When SnGeC4Si2 (space group I-4) is calculated with SevenNet-0 (machine-learned potential), the E_f is 0.18 eV/atom. We ran PBEsol on a MgZn2WN4(100) slab (space group I-42m) (thickness t = 11.7 Å) and found that its valence band maximum below the vacuum level is 5.83 eV. We ran r2SCAN on a WCo(10-10) slab (space group P63/mmc) (thickness t = 4.1 Å) and found that its work function Φ is 4.56 eV. We ran HSE06 on Sb substituting for Ge (4-fold site) in Ba2Au4ZnGe3 (space group P-4m2) (16.7% Sb) and found that its density of states within about 0.4 eV of the Fermi energy is 0.376 states/eV per atom. We ran PBEsol on Ca3Ni2Ga4 (space group C2/m) and found that its Debye temperature Θ_D from the average sound velocity is 273.5 K. We ran HSE06 on a (10-10) slab of MgSc3In2 (~9 Å slab cut parallel to the {211} planes of the cubic parent structure) and found that its calculated band gap E_g is 0.00 eV. When Re substituting for Mo (site 1 of 2) in δ-MoN (space group P63mc) (1 in 16) is calculated with r2SCAN-L, the density of states within about 0.4 eV of the Fermi energy is 0.387 states/eV per atom. When In2Al5As6Sb (space group R3m) is calculated with AM05 (remark: doubtful: it includes the strain energy of another functional's geometry), the E_f is -0.27 eV/atom. We ran r2SCAN on In3AlP2As2 (space group Cmm2) and found that its m_h* (harmonic average over directions) is 0.205 m_e. When Lu substituting for Y (15-fold site) in Y5AgZn2 (space group Fmmm) (1 in 20) is calculated with rev-vdW-DF2, the density of states within about 0.4 eV of the Fermi energy is 1.176 states/eV per atom. We ran r2SCAN+SOC on a Na_Cu center in L12 AuCu3 (space group Pm-3m) (1 of 24 replaced) and found that its density of states within about 0.4 eV of the Fermi energy is 0.281 states/eV per atom. When a Te_Se center (3-fold site) in Chevrel-phase SrMo6Se8 (1 of 16 replaced) is calculated with r2SCAN, the substitution energy E_sub is 1.11 eV. We ran BEEF-vdW on As substituting for Fe (site 2 of 2) in 6H-BaFeO3 (space group P63/mmc) (1 in 6) (remark: doubtful: it includes the strain energy of another functional's geometry) and found that its substitution energy E_sub is -0.34 eV. When a TaW2MoN4(11-20) slab (space group P-6m2) (thickness t = 4.3 Å) is calculated with PET-OMat-S (machine-learned potential), the surface formation energy is 2.21 J/m². When a La2IrRhB2N2(001) slab (space group P-4m2) (thickness t = 7.5 Å) is calculated with HSE06, the work function Φ is 1.82 eV. We ran HSE03 on the (11-20) surface of Mn2AuC (space group R-3m) (5.8 Å film) and found that its calculated band gap E_g is 0.00 eV. We ran HSE06 on a Pd5Zn4Al(110) slab (space group P4/mmm) (thickness t = 8.6 Å) (remark: doubtful: it includes the strain energy of another functional's geometry) and found that its surface formation energy is 1.21 J/m². When the (100) surface of NiAgCu2 (space group I4/mmm) (3.7 Å film) is calculated with HISS (remark: doubtful), the work function Φ is 4.40 eV. We ran vdW-DF-C09 on the (110) surface of CaYPt2 (space group P4/mmm) (9.8 Å film) and found that its density of states within about 0.2 eV of the Fermi energy is 0.512 states/eV per atom. We ran HSE06 on an Al2BAs3(100) slab (space group I-4m2) (thickness t = 9.4 Å) and found that its calculated smallest direct gap is 1.328 eV. When LiFeSn2O6 (space group C2/c) is calculated with PBEsol (remark: not the ground state; without LO-TO splitting), the top zone-centre optical mode is 651 cm⁻¹. We ran HSE03 on a Ni3Sn(10-10) slab (space group P63/mmc) (thickness t = 4.5 Å) (remark: doubtful: it includes the strain energy of another functional's geometry) and found that its surface formation energy is 1.50 J/m². We ran PBEsol on Co4Pt6Ni2Cu3Au (space group P1) and found that its density of states within about 0.4 eV of the Fermi energy is 0.915 states/eV per atom, its spin polarization near the Fermi level is -51.58 %, its largest atomic spin magnetic moment is 1.907 μ_B and its mixing enthalpy with respect to C2/m Co2Pt3NiCu2 and C2/m Co2Pt3NiAu2 is 1.031 meV/atom. When the (100) surface of Ta2VSi2 (space group P4/mbm) (12.9 Å film) is calculated with PBEsol, the work function Φ is 4.48 eV.